First-principles data

| formula | symmetry | system | method | remark | result | experiment |
|---|---|---|---|---|---|---|
| ordered In0.5Ga0.5N | P6_3mc | at 6 GPa | rSCAN | - | reciprocal of the direction-averaged inverse hole effective mass 0.740 m_e | - |
| Bi2RuFeO6 | R3 | - | WC | - | magnetic moment 0.39 μB/atom | - |
| ordered Hg0.25Zn0.75S | P3m1 | -0.75% biaxial strain in the (0001) plane | HSE06@PBE | - | computed minimum direct band gap 1.737 eV | - |
| Sc2GeSiO7 | Cm | - | MACE-MPA-0 (machine-learned potential) | - | lowest optical-branch frequency at the BZ center (negative for an imaginary mode) 91.61 cm-1 | - |
| WMo3S5Se3 | Cm | -0.75% biaxial strain in the (100) plane | PBE+D3(BJ) | - | lattice parameter a 25.37 Å; lattice constant b 3.174 Å; length of lattice vector c 5.494 Å; mass density 6.682 g/cc; nearest-neighbor distance averaged over all atoms 2.427 Å; shortest S nearest-neighbour distance 2.393 Å | - |
| ordered Ta0.5Nb0.5N | P4/mmm | - | MACE-MPA-0 (machine-learned potential) | - | formation enthalpy -0.91 eV/atom | - |
| Nb2W2CN | P4mm | - | PBEsol | - | formation enthalpy -0.63 eV/atom | - |
| LaSc2LuO6 | R32 | - | PBE | - | atomic volume 13.0 Å³/atom | - |
| hafnium tantalum germanide HfTaGe2 | P4/mmm | - | PBEsol | - | lowest optical-branch frequency at the BZ center (negative for an imaginary mode) 49.50 cm-1 | - |
| CaCdPCl | Pmm2 | - | RPBE | doubtful: the gap is so narrow that the bands may be crossed or inverted | computed minimum direct band gap 0.271 eV | - |
| Ca3Ag3AsP2 | P-62m | P-62m order with 67% unlike pairs | r2SCAN | - | computed band-gap energy 0.00 eV | - |
| fcc Ni | - | - | revTPSS | - | θ_D from the mean sound velocity 532.0 K | Debye temperature = 440 K (calorimetric) |
| titanium sulfide TiS2 | P-3m1 | +3% biaxial strain in the (0001) plane, other dimensions held | PBE+D3(BJ) | - | nearest-neighbor distance averaged over all atoms 2.433 Å; shortest S nearest-neighbour distance 2.433 Å; longest S bond length in the first coordination shell 2.433 Å | - |
| K2La2Hf3O10 | I4/mmm | - | CHGNet 0.3.0 (machine-learned potential) | - | atomic volume 15.3 Å³/atom | - |
| IrNiCu2Al4 | Pmmm | - | PET-OMat-S (machine-learned potential) | - | atomic volume 13.1 Å³/atom | - |
| ordered Si0.5Sn0.5 | P-6m2 | - | LDA | - | modulus of rigidity (Hill average) 35.92 GPa; Young's modulus E in the Hill approximation 90.82 GPa; elastic constant C11 117.6 GPa; elastic constant C12 42.14 GPa; elastic constant C13 29.64 GPa; elastic constant C33 140.2 GPa | - |